Calculations on HfPd4Al3 (space group No. 166) with LAK yield a DOS within ~0.2 eV of E_F of 0.450 states/eV per atom. With r²SCAN, we obtain for Sc2SiSe (space group No. 166) (+3% uniaxial strain parallel to [11-20]) a DOS within ~0.2 eV of E_F of 0.175 states/eV per atom, a mean Fermi speed of 5.412 10⁵ m/s, an E(ε) − E(0) of 5.821 meV per atom and an applied uniaxial stress (σ > 0 for tension) of 3.100 GPa. With SG4, we obtain for RuGa (space group No. 71) a DOS within ~0.2 eV of E_F of 0.749 states/eV per atom and a mean Fermi speed of 4.253 10⁵ m/s. With HSE06, we obtain for UPtIn (space group No. 189) a DOS within ~0.2 eV of E_F of 0.335 states/eV per atom, a near-E_F spin polarization of 9.78 % and a maximum site-projected spin moment of 2.003 Bohr magnetons. Calculations on MgIr2Pb2 (space group No. 59) (constrained to the MgIr2Sn2 lattice) with r²SCAN+rVV10+SOC yield a DOS within ~0.2 eV of E_F of 0.403 states/eV per atom. With rMS-RPBEl, we obtain for WCo2 (space group No. 12) (pressurized to 3 GPa) a DOS within ~0.2 eV of E_F of 1.017 states/eV per atom. Calculations on Nb2MoRu (space group P4/mmm) with TPSS yield a DOS within ~0.2 eV of E_F of 0.474 states/eV per atom. With r²SCAN+SOC, we obtain for tetragonal MoB a DOS within ~0.2 eV of E_F of 0.313 states/eV per atom. Calculations on Fe3Mn2Ni (space group No. 12) (pressurized to 9 GPa) with PBEsol+SOC yield a DOS within ~0.2 eV of E_F of 1.084 states/eV per atom, a maximum site-projected spin moment of 0.836 Bohr magnetons and a max. abs. orbital moment on a single atom of 0.021 Bohr magnetons. When Ti (P63/mmc) is measured, the shear modulus is 44.8 GPa (polycrystal, 298 K) and the Young's modulus is 110 GPa (approximate). Calculations on Ti (space group Fm-3m) with vdW-DF-cx yield a DOS within ~0.2 eV of E_F of 1.657 states/eV per atom, a mean Fermi speed of 3.530 10⁵ m/s, a G_Hill of 38.24 GPa, a Hill Young's modulus E_H of 103.5 GPa, an elastic modulus C11 of 141.9 GPa and an elastic modulus C12 of 106.5 GPa. With HSE12s+SOC, we obtain for SrIrNi (space group Imma) a DOS within ~0.2 eV of E_F of 0.456 states/eV per atom. With LDA, we obtain for IrRu3Ge4 (space group No. 146) a DOS within ~0.2 eV of E_F of 0.708 states/eV per atom. With HISS, we obtain for Hf2Cu2GeSiAs2 (space group P-4m2) a DOS within ~0.2 eV of E_F of 0.108 states/eV per atom. With r²SCAN, we obtain for Pb2TaO4 (space group No. 139) a DOS within ~0.2 eV of E_F of 0.390 states/eV per atom. With r²SCAN, we obtain for TiCoNiZn (space group F-43m) a DOS within ~0.2 eV of E_F of 0.844 states/eV per atom and a mean Fermi speed of 2.821 10⁵ m/s. Calculations on LuHfN2 (space group No. 166) with HSE06 yield a DOS within ~0.2 eV of E_F of 0.176 states/eV per atom and a mean Fermi speed of 10.63 10⁵ m/s. With PBEsol, we obtain for SrCd3Ga2 (space group No. 191) a DOS within ~0.2 eV of E_F of 0.336 states/eV per atom, a G_Hill of 19.86 GPa, a Hill Young's modulus E_H of 52.57 GPa, an elastic modulus C11 of 75.60 GPa, an elastic modulus C12 of 33.45 GPa and an elastic modulus C13 of 37.95 GPa. With LDA, we obtain for Sr3SiO (space group No. 221) (constrained to the Ca3SiO lattice) a DOS within ~0.2 eV of E_F of 0.047 states/eV per atom. Calculations on Hf2InSi2 (space group Immm) with SCAN+rVV10 yield a DOS within ~0.2 eV of E_F of 0.358 states/eV per atom. With AM05, we obtain for Zr4BN3 (space group No. 221) (pressurized to 8 GPa) a DOS within ~0.2 eV of E_F of 0.304 states/eV per atom. With GAM, we obtain for PbZn4Se5 (space group No. 139) a DOS within ~0.2 eV of E_F of 0.145 states/eV per atom. Calculations on Ru7Al3 (space group No. 12) with PBEsol yield a DOS within ~0.2 eV of E_F of 0.781 states/eV per atom, a G_Hill of 106.8 GPa, a Hill Young's modulus E_H of 281.3 GPa, a Poisson's ratio (Hill) of 0.317, a longitudinal sound velocity v_l (polycrystalline) of 6.396 km/s and a v_t (polycrystal) of 3.314 km/s. With SOGGA, we obtain for CdCuZn2O4 (space group No. 10) (pressurized to 4 GPa) a DOS within ~0.2 eV of E_F of 0.455 states/eV per atom. With optB88-vdW, we obtain for MgTaCu4 (space group F-43m) a DOS within ~0.2 eV of E_F of 0.737 states/eV per atom. Calculations on CrVZrN3 (space group No. 156) (under biaxial strain of +1.5% in the (0001) plane) with r²SCAN yield a DOS within ~0.2 eV of E_F of 0.450 states/eV per atom, a near-E_F spin polarization of 53.11 % and a maximum site-projected spin moment of 2.581 Bohr magnetons. Calculations on La3Ni4Ga2 (space group C2/m) (+1.6% biaxial strain in the (100) plane, other dimensions held) with PBEsol (remark: doubtful: the average over energy may be far from the value at the Fermi level itself, and can even change the other way) yield a DOS within ~0.2 eV of E_F of 0.794 states/eV per atom. Calculations on Ir2C (space group No. 58) (constrained to the Co2C lattice) with v2-sregTM yield a DOS within ~0.2 eV of E_F of 0.302 states/eV per atom. With AM05, we obtain for CsCd4Bi3 (space group No. 123) (ε = +2.4% along [110], all other strain components zero) a DOS within ~0.2 eV of E_F of 0.183 states/eV per atom. With r²SCAN, we obtain for Cd3SnO (space group No. 221) a DOS within ~0.2 eV of E_F of 0.349 states/eV per atom, an elastic modulus C11 of 89.17 GPa, an elastic modulus C12 of 66.92 GPa and an elastic modulus C44 of -5.31 GPa. Calculations on Ni8Zn (space group I4/mmm) with HSE06 yield a DOS within ~0.2 eV of E_F of 0.233 states/eV per atom, a near-E_F spin polarization of -7.72 % and a maximum site-projected spin moment of 0.800 Bohr magnetons. With r²SCAN, we obtain for BaAg2AlTe4 (space group No. 121) a DOS within ~0.2 eV of E_F of 0.378 states/eV per atom. With MS-PBEl, we obtain for Ga3PBi2 (space group No. 123) (constrained to the In3PBi2 lattice) a DOS within ~0.2 eV of E_F of 0.496 states/eV per atom.